With binary-encounter-Bethe (BEB) theory on Hartree-Fock orbitals with an ωB97M-V threshold, we obtain for gaseous FeH2(CO) (name: carbonyldihydridoiron) (remark: not checked against measurements; a ground state's spin is unsure) a total electron ionization cross section at 10 eV of 0.0764 Å².